With harmonic transition-state theory on r2SCAN+rVV10//rev-vdW-DF2, we obtain for the H-transfer step from adsorbed HCOO to the Ni(111) surface, HCOO* → CO2* + H* (remark: the same calculation in rev-vdW-DF2 missed its lab check on barriers) a log10 of the forward rate constant in s⁻¹ (200 °C) of 4.7, a log10 of the forward rate constant in s⁻¹ (300 °C) of 6.2, a log10 of the forward rate constant in s⁻¹ (400 °C) of 7.2 and a log10 of the backward rate constant in s⁻¹ (300 °C, per site at unit coverages) of 7.2.